Within vdW-DF2, Nb₂Se₂Si (R3̄m, No. 166) is found to have a mean density of states in a window of roughly ±0.2 eV centred on E_F of 0.461 states/eV per atom.
Within rev-vdW-DF2, AgAl₄Cu₂Ir (P3m1, No. 156) (-1.6% uniaxial deformation along [0001]) is found to have a mean density of states in a window of roughly ±0.2 eV centred on E_F of 0.237 states/eV per atom.
Co₂Sb₂Zr (P3̄m1, No. 164) was studied in MACE-MPA-0 (machine-learned potential), where its average volume per atom equals 18.7 Å³ per atom.
Within AM05, C₄Hf₅O (R3̄m, No. 166) (-2% uniaxial deformation along [112̄0]) is found to have a theoretical bandgap energy of 0.00 eV.
Within PET-OMAD-S (machine-learned potential), AlAsBaO₈P (P3m1, No. 156) is found to have an average volume per atom of 14.3 Å³ per atom.
AlMg₂Zn (P4mm, No. 99) was studied in WC (remark: doubtful: it includes the strain energy of another functional's geometry), where its energy relative to the P63/mmc phase equals -32.26 meV/atom.
Within PBEsol, BaHf₂O₆Pb (Pmm2, No. 25) is found to have a theoretical smallest direct gap of 3.673 eV.
Within PBEsol, BiPdRh (P4/nmm, No. 129) is found to have a mean density of states in a window of roughly ±0.2 eV centred on E_F of 0.532 states/eV per atom.